According to vdW-DF-cx, monoclinic K₂AuIBr₄ in #12 (remark: doubtful) has a direction-averaged hole mass m_h (harmonic mean) of 0.227 m₀.
At the HSE level, tetragonal V-W-Ru compound V₄WRu(110) in #123 (d_slab = 8.4 Å) shows a calculated band gap E_g of 0.0 eV.
According to r²SCAN, a neutral missing sulfur atom (v_S) in tetragonal iron nickel sulfide (FeNi₂S₄) in #141 (28 atoms per supercell) (remark: doubtful) has an electronic density of states near the Fermi level (within about 0.4 eV) of 0.400 states/eV per atom, a spin polarization P close to the Fermi level of -40.89 %, a M_tot per cell of 7.145 μB and a largest single-site spin moment (m_max) of 3.149 μB.
At the DD-RSH-CAM level, stannite Cu2ZnSiTe4 in I-42m shows a calculated maximum bandgap in the neighbourhood of the Fermi energy of 1.188 eV and a calculated gap between the highest occupied and lowest unoccupied levels of 1.188 eV. In experiments on it, the band gap is 1.47 eV (stannite, 300 K, direct).
According to DFT-LDA, the (11-20) facet of trigonal cesium indium vanadium chloride (CsInVCl₆) in #149 (d_slab = 6.5 Å) (remark: not the ground state) has a magnetic moment per atom of 0.3 μB per atom.
At the evGW@r2SCAN level, selenium on the nitrogen site (Se_N) in trigonal RuCd₂C₆N₆ in #162 (site fraction 1/18) (remark: doubtful) shows a calculated maximum bandgap in the neighbourhood of the Fermi energy of 2.467 eV.
At the r²SCAN level, lutetium on the lanthanum site (Lu_La) in rhombohedral lithium lanthanum iron oxide (LiLa₂FeO₆) in #148 (site fraction 1/8) (remark: not the ground state) shows a substitution energy of 0.8 eV.
According to r²SCAN, MgAs3P in Pc has an E_form of -0.3 eV/atom.
At the rev-vdW-DF2 level, an atomically thin sheet of trigonal cobalt rhenium oxide (CoRe₂O₈) in #164 (number of layers: 2) shows a cleaving energy of 0.4 J/m².
According to GGA-PBEsol, a (100) film of Hf4Fe (about 12 Å thick, with Zr for the outermost Hf) has a work function Φ of 3.6 eV.
At the HISS+SOC level, rhombohedral In₃Ga₂P₂Sb₃(11-20) in #160 (d_slab = 8.6 Å) shows an electron affinity χ of 3.7 eV.
According to HSE, cadmium on the ruthenium site (Cd_Ru) in orthorhombic ruthenium nitride (RuN₂) in #58 (site fraction 1/8) has a substitution energy of 1.7 eV.
At the DFT-LDA level, gamma-TiCu in P4/nmm shows an electronic density of states near the Fermi level (within about 0.4 eV) of 0.606 states/eV per atom.
According to GGA-PBEsol, orthorhombic Al-In compound Al₅In₃ in #38 has a mean bond length at the In site for 12-fold coordination of 3.183 Å.
According to r²SCAN, the (11-20) surface of Zr2Nb2C3 in R-3m (4.8 Å film) has a mean nearest-neighbor separation of 2.125 Å, a film thickness (nucleus to nucleus) of 3.336 Å and a minimum nearest-neighbour distance of 2.082 Å.
According to HSE, hexagonal Lu-Li-Ag compound LuLi₄Ag in #191 has a V/N of 20 Å³/atom.
At the GGA-PBEsol level, a sheet of WMoVSe6 shows a VBM depth below vacuum of 5.4 eV.
At the PET-OMat-S (machine-learned potential) level, As substituting for Te (site 1 of 3) in Sc4STe5 in P-1 (1 in 15) shows a substitution energy of 0.7 eV.
According to OFR2, Pb substituting for Al in Ti4AlCN2 in P63/mmc (25% Pb) has an electronic density of states near the Fermi level (within about 0.4 eV) of 0.416 states/eV per atom.
According to GGA-PBEsol, orthorhombic Zr₃Ti₃C₂N₄ in #25 has an electronic density of states near the Fermi level (within about 0.4 eV) of 0.331 states/eV per atom.
According to GGA-PBEsol, tetragonal SrH₄N₂(001) in #141 (d_slab = 10.9 Å) has a VBM depth below vacuum of 3.8 eV.
At the HSEsol level, orthorhombic Ca-Zn-Ga-Al compound Ca₂Zn₄Ga₃Al in #21 shows an electronic density of states near the Fermi level (within about 0.4 eV) of 0.287 states/eV per atom.
At the GGA-PBEsol level, gallium on the silicon site (Ga_Si) in monoclinic CdSnSiO₅ in #15 (site fraction 1/4) shows a calculated maximum bandgap in the neighbourhood of the Fermi energy of 2.104 eV and a calculated gap between the highest occupied and lowest unoccupied levels of 0.000 eV.
At the SevenNet-l3i5 (machine-learned potential) level, the (010) facet of monoclinic strontium zirconium oxide (SrZrO₃) in #15 (d_slab = 10.0 Å) shows an E_surf of 1.0 J/m².
According to r2SCAN+rVV10, hydrogen on the oxygen site (H_O) (site 1 of 2) in hexagonal SiO₂ in #182 (site fraction 1/24) has a M_tot per cell of 1 μB and a largest single-site spin moment (m_max) of 0.206 μB.
At the PBEsol+DMFT level, a neutral missing gallium atom (v_Ga) in rhombohedral chromium gallium carbide (Cr₂GaC) in #166 (28 atoms per supercell) shows a largest long-lived d-shell local moment in the paramagnetic state of 0.585 μB and a largest instantaneous d-electron local moment of 2.013 μB.
According to WC, tin on the gallium site (Sn_Ga) (next to 1 Ga and 3 Te) in a sheet of Ga₂TeS (site fraction 1/18) (remark: doubtful: it includes the strain energy of another functional's geometry) has a substitution energy of 1.3 eV.
According to GGA-PBEsol, monoclinic yttrium indium gallium nitride (YInGa₄N₆) in #8 has a unit cell dimension a of 5.797 Å, a lattice parameter b of 10.07 Å, a unit cell dimension c of 5.283 Å and a conventional-cell β of 90.08 °.
According to PBEsol+DMFT, orthorhombic Ti-Ir compound TiIr₂(010) in #65 (d_slab = 5.9 Å) has a calculated band gap E_g of 0.0 eV.
At the r²SCAN level, tin on the niobium site (Sn_Nb) in hexagonal niobium telluride (Nb₃Te₄) in #176 (site fraction 1/12) shows an electronic density of states near the Fermi level (within about 0.4 eV) of 0.432 states/eV per atom.
According to SOGGA, a neutral La vacancy (next to 4 As and 2 Se) in La4As3Se in P2/c (32-atom cell, from the pure elements) (remark: doubtful: it includes the strain energy of another functional's geometry) has a formation energy of 4.9 eV.
At the PET-OMAD-S (machine-learned potential) level, tetragonal Pt-In compound Pt₄In in #87 shows a lowest Γ-point phonon frequency excluding acoustic modes (imaginary reported as negative) of 85.13 cm-1.